Computed values

PBEsol + a Boltzmann size-effect model run on GaAu2Mg in P6_3/mmc, monocrystalline, zero surface specularity, mean over crystallographic orientations (remark: not checked against measurements; its bulk resistivity comes from a calculation that missed its lab check) finished: thin-film resistivity at 295 K and 5 nm thickness = 26.1 micro-ohm cm, thin-film resistivity at 295 K and 10 nm thickness = 18.7 micro-ohm cm, thin-film resistivity at 295 K and 20 nm thickness = 14.6 micro-ohm cm, thin-film resistivity at 295 K and 50 nm thickness = 12.1 micro-ohm cm
HSE06 run on a-In2O3:O_i, site mean (remark: a learned potential made the glass; not checked against measurements, and a related check on crystals missed) finished: (0/2−) defect level above the top of the valence band = 1.51 eV